CuCo3 (P-6m2), +3.38% shear strain between [1-100] and [0001] by DFT (PBEsol) → net magnetization 1.21 μB per atom
Ba2NaRuO6 (Fm-3m) by DFT (PBEsol) → net magnetization 0.03 μB per atom
orthorhombic BaGdSi4 (Immm, orthorhombic), -1% biaxial strain parallel to (010) by DFT (PBEsol) → net magnetization 1.15 μB per atom
cubic CoFeNbSi (F-43m, cubic), +3% strain applied along the [110] axis by rSCAN → net magnetization 0.50 μB per atom